We ran PBEsol on HfNbB4 (#71) and found that its average bond length from Nb to its 12 closest atoms is 2.460 Å. When ordered Hf0.5Zr1.5NbZn3 (#35) is calculated with PBE, the average bond length from Nb to its 12 closest atoms is 2.999 Å.